DFT results

compound, case, functional, remark, result
"tetragonal (P42/nmc) ZrO2 with Y on 6.25% of the cation sites and compensating vacancies on 1.56% of the O sites, with the dopants filling adjacent cation planes in turn, normal to the polar phase's c axis", "stress-free, Zr30Y2O63 cell", r2SCAN+rVV10, -, average effective coordination number of Y 7.7; average bond distance of Y to its bonded neighbors 2.318 Å; average effective coordination number of Zr 6.8; average bond distance of Zr to its bonded neighbors 2.159 Å; average effective coordination number of O 3.4; average bond distance of O to its bonded neighbors 2.166 Å
"P42/nmc-phase Hf₀.₅Zr₀.₅O₂ with 6.25% Y and 3.12% Ge cation substitution, compensated by vacancies on 1.56% of the O sites", "cell and ions relaxed to zero stress, single Zr₁₅Hf₁₄Y₂GeO₆₃ SQS cell", r2SCAN+rVV10, -, average effective coordination number of Y 7.8; average bond distance of Y to its bonded neighbors 2.318 Å; average effective coordination number of Hf 6.8; average bond distance of Hf to its bonded neighbors 2.148 Å; average effective coordination number of Zr 6.6; average bond distance of Zr to its bonded neighbors 2.144 Å
polar Pca2₁ phase of Hf₀.₅Zr₀.₅O₂ with 6.25 cat.% Y and compensating vacancies on 1.56% of O sites, "+2% biaxial strain relative to the polar phase's (111) plane, lowest-energy orientation for this phase, one Hf₁₅Zr₁₅Y₂O₆₃ SQS cell", r2SCAN+rVV10, -, average effective coordination number of Y 6.4; average bond distance of Y to its bonded neighbors 2.274 Å; average effective coordination number of Hf 6.6; average bond distance of Hf to its bonded neighbors 2.141 Å; average effective coordination number of Zr 6.5; average bond distance of Zr to its bonded neighbors 2.149 Å
"polar o-phase Hf₀.₅Zr₀.₅O₂ (Pca2_1) doped with Y on 6.25% of cation sites, with 1.56% of the O sites vacant for charge compensation and a further 3.12% vacant uncompensated", "cell and ions relaxed to zero stress, single Hf₁₅Zr₁₅Y₂O₆₁ SQS cell", r2SCAN+rVV10, -, average effective coordination number of Y 6.3; average bond distance of Y to its bonded neighbors 2.255 Å; average effective coordination number of Hf 6.5; average bond distance of Hf to its bonded neighbors 2.128 Å; average effective coordination number of Zr 6.3; average bond distance of Zr to its bonded neighbors 2.138 Å
tetragonal (P42/nmc) HfO2 with Y on 6.25% of the cation sites and compensating vacancies on 1.56% of the O sites, "clamped to the polar phase's (111) plane at 0% biaxial strain, in its own lowest orientation, one quasi-random Hf30Y2O63 cell", r2SCAN+rVV10, "the tetragonal cell is distorted, and is tetragonal only on average", average effective coordination number of Y 7.6; average bond distance of Y to its bonded neighbors 2.313 Å; average effective coordination number of Hf 6.6; average bond distance of Hf to its bonded neighbors 2.132 Å; average effective coordination number of O 3.3; average bond distance of O to its bonded neighbors 2.140 Å
"monoclinic (P21/c) Hf0.5Zr0.5O2 with Y on 3.12% of the cation sites, Ga on 3.12% of the cation sites and compensating vacancies on 1.56% of the O sites", "stress-free, one quasi-random Hf15Zr15YGaO63 cell", r2SCAN+rVV10, -, average effective coordination number of Y 6.8; average bond distance of Y to its bonded neighbors 2.252 Å; average effective coordination number of Hf 6.7; average bond distance of Hf to its bonded neighbors 2.129 Å; average effective coordination number of Zr 6.6; average bond distance of Zr to its bonded neighbors 2.133 Å
polar orthorhombic (Pca21) ZrO₂ with Y on 12.5% of the cation sites and Ta on 12.5% of the cation sites, "cell and ions relaxed to zero stress, single Zr₂₄Y₄Ta₄O₆₄ SQS cell", r2SCAN+rVV10, -, average effective coordination number of Y 6.7; average bond distance of Y to its bonded neighbors 2.260 Å; average effective coordination number of Zr 6.7; average bond distance of Zr to its bonded neighbors 2.147 Å; average effective coordination number of Ta 6.4; average bond distance of Ta to its bonded neighbors 2.038 Å
"P42/nmc-phase Hf₀.₅Zr₀.₅O₂ with 3.12% Al and 3.12% Y cation substitution, compensated by vacancies on 1.56% of the O sites", "cell and ions relaxed to zero stress, single Hf₁₅Zr₁₅AlYO₆₃ SQS cell", r2SCAN+rVV10, "the tetragonal cell is distorted, and is tetragonal only on average", average effective coordination number of Y 7.8; average bond distance of Y to its bonded neighbors 2.320 Å; average effective coordination number of O 3.2; average bond distance of O to its bonded neighbors 2.127 Å
"Y-doped, O-deficient tetragonal HfO₂ (P42/nmc) with Y on 12.5% of cation sites and compensating vacancies on 3.12% of O sites", "0% biaxial strain relative to the polar phase's (111) plane, lowest-energy orientation for this phase, one Hf₂₈Y₄O₆₂ SQS cell", r2SCAN+rVV10, "the tetragonal cell is distorted, and is tetragonal only on average", average effective coordination number of Y 7.6; average bond distance of Y to its bonded neighbors 2.330 Å; average effective coordination number of Hf 6.7; average bond distance of Hf to its bonded neighbors 2.139 Å; average effective coordination number of O 3.5; average bond distance of O to its bonded neighbors 2.157 Å